When NiPdRu6Si4 in Pm is calculated with DFT (PBE), the volume is 13.2 Å³/atom.

We ran DFT (LDA) on Li3Ag3Cl5Br in P3m1 and found that its volume is 18.0 Å³/atom.

We ran DFT (PBE) on As2Ga4PSb in Pm (-2.4% biaxial strain in the (001) plane) and found that its volume is 23.6 Å³/atom.

We ran DFT (PBEsol) on HfN4TiZr2 in P2/m (+1.2% biaxial strain in the (001) plane) and found that its volume is 11.3 Å³/atom.

We ran DFT (PBEsol) on CdMg2O4Zn in Pm (-1% biaxial strain in the (001) plane) and found that its volume is 12.8 Å³/atom.

We ran DFT (PBEsol) on InBP2 in P-4m2 and found that its volume is 17.5 Å³/atom.

When ordered ZnS0.5Se0.5 in Cm is calculated with DFT (PBE), the volume is 21.9 Å³/atom.

When ordered Si0.5Sn0.5 in F-43m is calculated with DFT (r2SCAN), the volume is 27.2 Å³/atom.